DFT results

barium iron niobium oxide (Ba2FeNbO6) in P4/mmm, #123 was studied in HSE03 (remark: not the ground state), where its largest spin moment on one atom equals 4.220 μB. Within HSEsol, Pb2TiVO6 in P4/mmm is found to have a largest spin moment on one atom of 1.115 μB. cubic LaFeO3 was studied in HSE06 hybrid DFT (remark: doubtful), where its largest spin moment on one atom equals 4.261 μB. Experiment gives LaFeO3 (Pnma) an ordered moment of 4.6 μB (for Fe). barium copper cobalt fluoride (BaCuCoF7) in C2, #5 was studied in PBE+U, where its largest spin moment on one atom equals 3.230 μB. barium iron rhenium oxide (Ba2FeReO6) in I4/mmm, #139 was studied in r2SCAN meta-GGA, where its largest spin moment on one atom equals 3.810 μB. chromium tungsten oxide (Cr2W2O9) in Fddd, #70 was studied in r2SCAN meta-GGA, where its largest spin moment on one atom equals 2.760 μB. Within r2SCAN meta-GGA, potassium barium vanadium oxide (KBa2V3O9) in P-3m1, #164 is found to have a largest spin moment on one atom of 0.330 μB. Within r2SCAN meta-GGA, iron manganese oxide (Fe4MnO8) in C2/m, #12 is found to have a largest spin moment on one atom of 4.420 μB.